Y3SbAs2 [Immm] was studied in DFT (PBE), where its atomic volume equals 26.4 Å³/atom. A (001)-oriented surface of Ta3Ge5Si [#5] (20.3 Å thick film) was studied in DFT (PBE), where its surface energy σ equals 1.66 J m⁻². Within r2SCAN meta-GGA, the (110) surface of LiAsSe2 [C2/m] (16.3 Å film) is found to have a conduction band minimum below the vacuum level of 4.83 eV. Within SevenNet-l3i5 (machine-learned potential), a (100)-oriented surface of HfZrO4 [#59] (3.5 Å thick film) is found to have a surface energy σ of 0.81 J m⁻². Within BLYP, neutral B_i in Al5BN6 [#146] (supercell of 48 atoms) is found to have a calculated largest energy gap near the Fermi level of 1.478 eV and a calculated gap between the highest occupied and lowest unoccupied levels of 1.001 eV. Within r2SCAN meta-GGA, GeBi2Te4 [#160] is found to have a calculated bandgap of 0.40 eV. In the lab, GeBi2Te4 (R-3m) shows a band gap of 0.18 eV. A (010)-oriented surface of SnGeS2 [#8] (7.9 Å thick film) was studied in DFT-LDA, where its conduction band minimum below the vacuum level equals 4.02 eV. Ge3Sn4Si [Cm] was studied in SevenNet-l3i5 (machine-learned potential), where its formation enthalpy equals 0.05 eV/atom. A (100)-oriented surface of Ga4AlAs5 [#82] (18.0 Å thick film) was studied in DFT (PBEsol), where its mean distance to the closest neighbouring atom equals 2.476 Å, its height difference between the highest and lowest nuclei in the film equals 16.90 Å and its shortest interatomic distance d_min equals 2.436 Å. Within DFT (PBE), Li2CaAg3 [#164] is found to have a ρ_calc of 5.178 g/cm³, a mean distance to the closest neighbouring atom of 2.767 Å, a unit-cell edge length a of 4.611 Å, a c of 6.576 Å, a mean nearest-neighbour (NN) distance of lithium for a coordination number of 8 of 2.852 Å and a mean nearest-neighbour (NN) distance of calcium for a coordination number of 8 of 3.210 Å. Within DFT (PBEsol), the (100) surface of TiZr [Pmmn] (10.7 Å film) is found to have a mean distance to the closest neighbouring atom of 2.850 Å, a height difference between the highest and lowest nuclei in the film of 9.222 Å and a shortest interatomic distance d_min of 2.761 Å. Within DFT (PBE), a (11-20)-oriented surface of InGaAs2 [#156] (4.2 Å thick film) is found to have a conduction band minimum below the vacuum level of 3.64 eV. A (10-10)-oriented surface of ZrTa2C3 [#164] (11.0 Å thick film) was studied in DFT (PBEsol), where its mean distance to the closest neighbouring atom equals 2.116 Å, its height difference between the highest and lowest nuclei in the film equals 9.783 Å and its shortest interatomic distance d_min equals 1.999 Å. Within r2SCAN meta-GGA, a (110)-oriented surface of VFe [#221] (8.0 Å thick film) (remark: doubtful) is found to have a work function φ of 4.43 eV. Cl_Se in Zn2SeTe [#160] (on 1 of 7 sublattice sites) was studied in DFT (PBEsol), where its unit-cell edge length a equals 4.193 Å, its c equals 20.18 Å, its average distance from the dopant site to its 4 nearest neighbors equals 2.656 Å and its change in cell volume per atom equals 1.808 %. Within TPSS, Sc6AlInN8 [#3] is found to have a reciprocal of the direction-averaged inverse hole effective mass of 0.451 m₀.